| Compound | Symmetry | System | Method | Remark | Result |
|---|---|---|---|---|---|
| indium gallium oxide (amorphous, 1 In per 2 Ga) | - | O atom (bonded to 3 In; 3.43 Å from the defect) at an O vacancy (charge 0; the missing O was bonded to 2 Ga; nearest metals Ga at 1.6 Å, Ga at 1.7 Å, Ga at 2.6 Å, In at 3.3 Å and In at 3.5 Å) | r2SCAN | such values missed their lab check; a learned potential made the glass | ¹⁷O quadrupole coupling constant (C_Q) 4.72 MHz; electric field gradient asymmetry parameter 0.22 |
| a-InGaZnO (In:Ga:Zn = 3:2:1) | - | O atom (neighbours Ga at 1.93 Å (which has 4 O), Zn at 1.97 Å (4 O), Ga at 2.00 Å (4 O), In at 2.21 Å (5 O); 2.47 Å from the defect) at an O vacancy (charge +2; the missing O was bonded to 2 In, 1 Ga and 1 Zn; nearest metals Ga at 2.0 Å, In at 2.1 Å, Zn at 2.2 Å, In at 2.2 Å and In at 3.4 Å), 1 eV broadening, energy scale calibrated to ZnO's measured peak | LAK with a full core hole on r2SCAN geometries | not checked against measurements; a learned potential made the glass | O K-edge XANES peak cross-section (only peak) 1.49 Mb |
| an N dangling bond (backed by two Si) with added F near the interface of Si3N4 on the polar faces of GaN | - | 5.4 Å into the amorphous Si3N4 from interface 1, the Ga face, (0001), of GaN against Si3N4 | HSE06 | one site in one model; a lower structure may be missing; the passivant doesn't stay bonded at the defect; the defect moves or rebonds away from this site; this method missed its lab check | -1/-2 trap level above the GaN valence band edge 2.65 eV |
| bare (100) surface of TiC | - | ordered monolayer of the phosphonic acid C6H7O3P (R-PO(OH)2 → RPO3H* + ½ H2, R = phenyl), 3.57 molecules per nm², 1 per cell | rev-vdW-DF2 | not checked against measurements | SAM formation energy per molecule vs the unfunctionalized surface and gas-phase precursor (negative if exothermic) -2.12 eV; area-normalized reaction energy with respect to the uncoated substrate and the vapor (negative values favorable) -7.6 eV/nm²; bare-substrate work function 4.68 eV |
| bare Mo(110) | - | band of the in-plane vibration of H bonded to three Mo (the 2nd highest in wavenumber of 3 such; 3 modes per cell) at the reacting site after the step SiH2* → SiH* + H* (earlier: SiH4 dissociates at its bond to H, then the fragment gives H to the face), 1.1 nm² cell | rev-vdW-DF2 | such values missed their lab check in r2SCAN+rVV10; the product may have lower forms | intensity-weighted mean harmonic frequency 810 cm-1 |
| anatase TiO2 with 3 V for Ti and 1 Li for Ti in 16 formula units | - | lowest arrangement found, stress-free, space group P1 | r2SCAN+rVV10 | not checked against measurements | O contribution to the valence band maximum 0.98; V contribution to the conduction band minimum 0.51; Ti contribution to the conduction band minimum 0.34; O contribution to the conduction band minimum 0.15 |
| ordered Hf₀.₅Zr₀.₅O₂ | #7 | gallium–lanthanum defect pair (GaHf–LaHf), polar orthorhombic phase, Hf and Zr in alternate (001) planes, charge -1, spin 1/2, about C1 symmetry, nucleus: O with 2 Hf at 2.07 to 2.12 Å and 1 Zr at 2.15 Å, 2.62 Å from the atom with the most spin | HSE06 | this charge is never the stable one | oxygen-17 hyperfine interaction tensor eigenvalue closest to zero -0.75 MHz; intermediate-magnitude principal value of the ¹⁷O hyperfine tensor -0.92 MHz; oxygen-17 hyperfine interaction tensor eigenvalue farthest from zero -19.8 MHz; core contribution to the ¹⁷O Fermi contact term 5.23 MHz |
| aminated monoclinic-phase HfO₂(001) surface with 3.8 nm⁻² bridging NH₂ plus 3.8 nm⁻² bridging OH | - | band of the Hf-Cl stretch of Cl bonded to Hf (the lower in wavenumber of 2 such; one mode per cell) at the reacting site after the step N-H* + HfCl4 → N-HfCl3* + HCl, 1.1 nm² cell | r2SCAN+rVV10 | such values missed their lab check in r2SCAN+rVV10; the product may have lower forms; less sure, as it couples to atoms that were held | ν̃_harm 319 cm-1; harmonic wavenumber after deuteration (H → D) 318 cm-1 |
| OsAl | #221 | free-standing 0.96 nm diameter [100] nanowire, 16 atoms per repeat, as Al8Os8 | r2SCAN | not checked against measurements; partly reconstructed from the ideal cut | energy per atom relative to the bulk crystal at 0 K 1.018 eV atom⁻¹; excess energy normalized by the nominal surface area at 0 K 2.90 J/m² |
| (111) surface of silicon with every outermost atom terminated by a single hydrogen atom | - | etch step (*Si)3Si(OH) + H2O(g) + NH3(g) → (*Si)2Si(OH)2 + *SiH + NH3(g) (H2O breaking the Si-Si back bond, with NH3 as the proton's relay), 1.15 nm² cell | r2SCAN+rVV10 | - | outward dipole difference per cell, μ_final − μ_initial, between the surfaces after and before the step, with any gaseous product desorbed 0.03 e Å |
| cubic indium oxide | - | technetium-on-indium substitution (TcIn), charge +1, spin 3/2, on the In site with 6 O at a mean 2.18 Å, about S6 symmetry, nucleus: Tc with 6 O at 2.04 Å, part of the defect and with the most spin | DD-PBE0 on HSE06 geometries | - | N↑ − N↓ in the atom's Voronoi cell 2.471 electrons |
| gas-phase dissociative electron attachment e⁻ + AlCl2(dmp) → AlCl2⁻ + dmp | - | dmp: 3-dimethylaminopropyl | CCSD(T)//ωB97X-D3(BJ) | not checked against measurements | thermochemical threshold at 0 K 2.50 eV |
| titanium monosilicide | #62 | hafnium-on-silicon substitution (HfSi) | r2SCAN | - | partial charge on hafnium from Bader analysis 0.36 e; Hf site moment, m(Hf) 0.28 Bohr magnetons; defect relaxation volume 12.3 Å^3; minimum Hf-Si distance 2.60 Å; minimum Hf-Ti distance 2.61 Å |
| gaseous Sn(dmamp) | - | name: (1-dimethylamino-2-methyl-2-propoxo)tin | binary-encounter-Bethe (BEB) theory on G0W0 levels//ωB97X-D3(BJ) | not checked against measurements | electron-impact total ionization cross section (TICS) at 50 eV 25.3 Å²; electron-impact total ionization cross section (TICS) at 70 eV 26.4 Å²; electron-impact total ionization cross section (TICS) at 100 eV 25.3 Å²; electron-impact total ionization cross section (TICS) at 200 eV 19.8 Å²; electron-impact total ionization cross section (TICS) at 500 eV 11.5 Å²; electron-impact total ionization cross section (TICS) at 1000 eV 6.93 Å² |
| Ga on Al's site near the interface of amorphous Al2O3 on amorphous InGaZn4O7 | - | 0.0 Å into the amorphous InGaZn4O7 from interface 2, at a site bonded to 4 O | TASK | one site in one model; shallow levels aren't counted | equilibrium charge state over the entire bandgap of amorphous InGaZn₄O₇ 0.00 e |
| nitrided SiO₂ layer on (001)-oriented Si | - | Si atom (bonded to 2 O at 1.62 to 1.66 Å and 2 Si at 2.34 Å; bonded to the added O; 1.3 Å into the Si from the interface) at a regular Si-Si bond with added O (charge 0; 1.1 Å into the Si from the interface) in a stack | HSE06 ΔSCF | atoms' shifts narrowly missed their lab check; one small model of the interface; the frozen core made Si's shifts 12% too large in test molecules | XPS binding-energy shift of Si 2p from the same atom's defect-free value 0.65 eV |
| indium zinc oxide (amorphous, 1 In per 2 Zn) | - | O atom (bonded to 2 In and 2 Zn; 2.88 Å from the defect) at an O vacancy holding one H (charge +1; as H on metal; the missing O was bonded to 3 Zn; nearest metals Zn at 1.7 Å, Zn at 1.8 Å, Zn at 2.7 Å, Zn at 2.9 Å and Zn at 3.2 Å) | r2SCAN | such values missed their lab check; a learned potential made the glass | ¹⁷O quadrupole coupling constant (C_Q) 5.28 MHz; electric field gradient asymmetry parameter 0.69 |
| 6-cation-layer free-standing (0001) slab of hexagonal wurtzite ZnO (P63mc) | - | 2×2 cell, with 4 × (NH2⁻ added on the positive face and H⁺ added on the negative face) per 36 Å² cell | one-shot HSE06 on r2SCAN+rVV10 orbitals and geometries | not checked against measurements; some molecules are loosely bound and turn easily; sensitive to the arrangement of H; the k-mesh can miss a band edge | bulk-based EA of the positively polarized surface 2.58 eV; electron affinity from the bulk CBM at the negative polar surface 2.69 eV |
| first reaction intermediate formed when H₃PO₄ breaks the Si-O bond of Si(OH)₂F-OSiH₃ (a model cluster for SiO₂) in water | - | no further explicit waters, etchant at 1 mol/L, associative path; at this point: adduct | B3LYP-D4/C-PCM | - | Si–O_LG distance (LG: leaving group) 1.642 Å |
| a regular Hf-O bond near the interface of orthorhombic HfO2(100) on amorphous SiO2 | - | 0.6 Å into the orthorhombic HfO2 from interface 1, total charge 0, reaction: Hf-O + H2 → Hf-H + H-O | r2SCAN | one path at one site in one model; not checked against measurements | barrier for the forward reaction 1.68 eV; reverse reaction barrier 0.83 eV; energy change of the reaction (products minus reactants) 0.85 eV |
| monoclinic ZrO2 | P21/c | Nb on Zr's site next to interstitial F, charge +1, spin 1/2, about C1 symmetry, nucleus: Nb with 7 O at 1.91 to 2.33 Å, part of the defect, 3.91 Å from the atom with the most spin | DD-PBE0 on HSE06 geometries | transition-metal guests' couplings missed their lab check; a lower, rearranged state exists | isotropic part of the ⁹³Nb hyperfine tensor 0.90 MHz; dipolar ⁹³Nb hyperfine coupling T (A∥ = A_iso + 2T) 0.33 MHz |
| anatase TiO2 | I41/amd | Fe on Ti's site, net spin 4 μB at charge +2 and 3 μB at charge +1 | DD-r2SCAN | the same atoms are lower as another defect; the spin is unsure; the carrier changes its orbital on the way; such barriers missed their lab check, and real ones can be far lower | Marcus barrier for electron capture in charge state +2 0.83 eV |
| a shorted capacitor of polar (Pca21) HfO2 (001) between B-ended TiB2(0001) electrodes | - | 8 cation planes thick, AlB2-type TiB2 strained to fit the film, abrupt single-domain model, polarization counted from cubic fluorite | r2SCAN+rVV10 | this method missed its lab check; includes any change in the interface's bonding | change in the interfacial barrier EC − EF on ferroelectric switching (P away from minus toward the electrode) -0.85 eV; eff. screening length -0.057 Å |
| N(SiH3)3/bare GaAs(110) | - | coverage 0.74 per nm², intact | ωB97M-V//r2SCAN+rVV10 | the same calculation in r2SCAN+rVV10 missed its lab check | adsorption energy E_ads (negative = exothermic) -0.86 eV |